Ca2RhBi2 [C2/m, No. 12] | r2SCAN+rVV10 | resistivity times mean free path along worst axis 33.2 ×10⁻¹⁶ Ω m²
MgTi3Rh4 [R-3m, No. 166] | r2SCAN | resistivity times mean free path along worst axis 11.4 ×10⁻¹⁶ Ω m²
CaCoSi [P4/nmm] | r2SCAN+rVV10 | resistivity times mean free path along worst axis 17.8 ×10⁻¹⁶ Ω m²
Ti3NbNi12 [P4/mmm] | r2SCAN | resistivity times mean free path along worst axis 35.7 ×10⁻¹⁶ Ω m²
La2Y3Au2 [C2/m] | r2SCAN | resistivity times mean free path along worst axis 39.2 ×10⁻¹⁶ Ω m²
Ti6Si2P [P-62m] | r2SCAN | resistivity times mean free path along worst axis 57.5 ×10⁻¹⁶ Ω m²
SrMnIrSi2 [I-4m2, No. 119] | r2SCAN | resistivity times mean free path along worst axis 26.1 ×10⁻¹⁶ Ω m² | spin polarisation of current 38 %
Y5Al2Sb2 [Cmce, No. 64] | r2SCAN+rVV10 | resistivity times mean free path along worst axis 104 ×10⁻¹⁶ Ω m² | spin polarisation of current 52 %
Sc2PdCuIn4 [Amm2, No. 38] | r2SCAN | resistivity times mean free path along worst axis 25.9 ×10⁻¹⁶ Ω m²
YScZr2N4 [Imma, No. 74] | r2SCAN | resistivity times mean free path along worst axis 13.9 ×10⁻¹⁶ Ω m²
La2Rh3PtGa4 [P-4m2, No. 115] | r2SCAN | resistivity times mean free path along worst axis 28.5 ×10⁻¹⁶ Ω m²
LaAuSb2 [I4/mmm, No. 139] | r2SCAN+rVV10 | resistivity times mean free path along worst axis 156 ×10⁻¹⁶ Ω m²
Sr2Ni12P7 [P-6, No. 174] | r2SCAN | resistivity times mean free path along worst axis 35.1 ×10⁻¹⁶ Ω m²
HfTaNb2 [P4/mmm, No. 123] | r2SCAN | resistivity times mean free path along worst axis 7.66 ×10⁻¹⁶ Ω m²
RuIr2Sn7 [Fmm2, No. 42] | r2SCAN | resistivity times mean free path along worst axis 42.2 ×10⁻¹⁶ Ω m²
Gd2Zn17 [R-3m, No. 166] | r2SCAN | resistivity times mean free path along worst axis 22.1 ×10⁻¹⁶ Ω m²
Co8Ga [I4/mmm, No. 139] | r2SCAN | resistivity times mean free path along worst axis 14.3 ×10⁻¹⁶ Ω m² | spin polarisation of current 65 %
Mg3RhGa3 [C2/m, No. 12] | r2SCAN | resistivity times mean free path along worst axis 30.3 ×10⁻¹⁶ Ω m²
NiPd6In [P4/mmm] | r2SCAN | resistivity times mean free path along worst axis 11.5 ×10⁻¹⁶ Ω m² | spin polarisation of current 34 %
Sc2Ni12Ge7 [P-6, No. 174] | r2SCAN | resistivity times mean free path along worst axis 34.5 ×10⁻¹⁶ Ω m²
Ca2Zn3Al4Sn [P-4m2, No. 115] | r2SCAN | resistivity times mean free path along worst axis 95.1 ×10⁻¹⁶ Ω m²
CaAgAl3 [I4mm, No. 107] | r2SCAN | resistivity times mean free path along worst axis 15.7 ×10⁻¹⁶ Ω m²
LaRh3Pt2 [P6/mmm] | r2SCAN | resistivity times mean free path along worst axis 12.1 ×10⁻¹⁶ Ω m²
La2W2Si2C [C2/m, No. 12] | r2SCAN | resistivity times mean free path along worst axis 44.6 ×10⁻¹⁶ Ω m²